DFT results

Ba2Pb2Hf3ZrO12 [P-4m2] | SevenNet-l3i5 (machine-learned potential) | formation energy from the elements: -2.9 eV atom⁻¹
Mg4Bi3 [I-43d] | r2SCAN | formation energy from the elements: -0.2 eV atom⁻¹
Ta2Re2W3 [Cm] | r2SCAN | formation energy from the elements: -0.2 eV atom⁻¹
SiGeS4 [P21] | r2SCAN+D3(BJ) | formation energy from the elements: -0.7 eV atom⁻¹
Bi6O8S [R-3] | r2SCAN | formation energy from the elements: -1.2 eV atom⁻¹
Re2WNi12 [I4/m] | MACE-MPA-0 (machine-learned potential) | formation energy from the elements: -0.1 eV atom⁻¹
Sr4Ir2O9 [P-3m1] | PBEsol | formation energy from the elements: -2.0 eV atom⁻¹
CoCu5Al [I4mm] | r2SCAN | formation energy from the elements: 0.0 eV atom⁻¹
PbZrO3 [R-3c] | SCAN (remark: doubtful: it includes the strain energy of another functional's geometry) | formation energy from the elements: -2.8 eV atom⁻¹
Lu2SiGeO7 [Cm] | PBEsol | formation energy from the elements: -3.0 eV atom⁻¹
Pd8Zn2Sb [C2/m] | r2SCAN+SOC (remark: doubtful: it includes the strain energy of another functional's geometry) | formation energy from the elements: -0.4 eV atom⁻¹
CaPd2Sn [P63/mmc] | HSE06 (remark: doubtful: it includes the strain energy of another functional's geometry) | formation energy from the elements: -0.9 eV atom⁻¹
PbSbO2I [Cmcm] | r2SCAN+rVV10 | formation energy from the elements: -1.3 eV atom⁻¹
Hf6InGaN [P3m1] | mBEEF | formation energy from the elements: -0.6 eV atom⁻¹
La2Y3ScTe6 [C2/m] | PET-MAD-S 1.6 (machine-learned potential) | formation energy from the elements: -1.6 eV atom⁻¹
Ti4TaAl5 [P4/mmm] | r2SCAN | formation energy from the elements: -0.4 eV atom⁻¹
Pb3Sn2S2Se3 [R3m] | PET-MAD-S 1.6 (machine-learned potential) | formation energy from the elements: -0.6 eV atom⁻¹
InAl3P2Sb2 [R3m] | HSE06 | formation energy from the elements: -0.4 eV atom⁻¹
Zr2Pt2AlBi [I-42d] | r2SCAN+SOC (remark: doubtful: it includes the strain energy of another functional's geometry) | formation energy from the elements: -1.0 eV atom⁻¹
HfZrTiS3Se3 [Cm] | BEEF-vdW | formation energy from the elements: -1.4 eV atom⁻¹
BaSr2Si3O9 [R3m] | revTPSS (remark: doubtful: it includes the strain energy of another functional's geometry) | formation energy from the elements: -2.9 eV atom⁻¹
Ag3LaGa2O6 [C2/m] | HSE06 | formation energy from the elements: -1.5 eV atom⁻¹
VMo4Ir5 [P4/mmm] | r2SCAN+SOC (remark: doubtful: it includes the strain energy of another functional's geometry) | formation energy from the elements: -0.4 eV atom⁻¹
SrLuF5 [C2/c] | SevenNet-0 (machine-learned potential) | formation energy from the elements: -4.1 eV atom⁻¹
Cd5ZnS4TeSe [Pm] | vdW-DF | formation energy from the elements: -0.8 eV atom⁻¹
NiB [Pnma] | r2SCAN | formation energy from the elements: -0.2 eV atom⁻¹; vs measured: NiB (orthorhombic, Cmcm): formation enthalpy = -46.4 kJ/mol (298 K)
Ti2RuSi2 [P4/mbm] | r2SCAN | formation energy from the elements: -0.8 eV atom⁻¹
TiVMoPt [F-43m] | PBEsol | formation energy from the elements: -0.5 eV atom⁻¹
TiNb2SiGe5 [C2] | PET-OMat-S (machine-learned potential) | formation energy from the elements: -0.4 eV atom⁻¹
MgBiO3 [R-3] | MS0 (remark: doubtful: it includes the strain energy of another functional's geometry) | formation energy from the elements: -1.7 eV atom⁻¹
Y2Ta2C3 [C2/m] | r2SCAN+D3(BJ) (remark: doubtful: it includes the strain energy of another functional's geometry) | formation energy from the elements: -0.7 eV atom⁻¹
TaRu2Ge [I4/mmm] | PBEsol | formation energy from the elements: -0.4 eV atom⁻¹